At the r2SCAN+rVV10 level, SnKCl3 (space group P-31m, no. 162) shows a density of 2.56 g/cm^3 and a cohesion energy of 3.22 eV per atom.
According to r2SCAN+rVV10, Be2NaAs2 (space group P-3m1, no. 164) has a density of 3.70 g/cm^3, an E_compound − E_competing phases of 40 meV per atom, a cohesion energy of 3.37 eV per atom and a total density of states (TDOS) at E_F of 0.26 per eV per atom.
At the r2SCAN meta-GGA level, Pt2MgLiSb2 (space group R3m, no. 160) shows a density of 9.16 g/cm^3, a cohesion energy of 4.01 eV per atom and a total density of states (TDOS) at E_F of 0.42 per eV per atom.
At the r2SCAN meta-GGA level, BeOsGe (space group I4mm, no. 107) shows a density of 12.40 g/cm^3, an E_compound − E_competing phases of 13 meV per atom and a cohesion energy of 5.42 eV per atom.
According to r2SCAN+rVV10, HgMgBr2 (space group R-3m, no. 166) has a density of 5.53 g/cm^3, an E_compound − E_competing phases of 73 meV per atom and a cohesion energy of 2.59 eV per atom.
At the r2SCAN meta-GGA level, PdK2H2 (space group I4/mmm, no. 139) shows a density of 3.00 g/cm^3, an E_compound − E_competing phases of -28 meV per atom and a cohesion energy of 2.41 eV per atom.
According to r2SCAN meta-GGA, LaH3 (space group Fm-3m, no. 225) has a density of 5.45 g/cm^3 and an E_compound − E_competing phases of -30 meV per atom. Measurements on LaH3 (Fm-3m) find a density of 5.36 g/cm³ (face-centred cubic).
According to DFT (PBEsol), RbRuHgAs (space group P4/nmm) has a density of 7.41 g/cm^3 and a total density of states (TDOS) at E_F of 0.54 per eV per atom.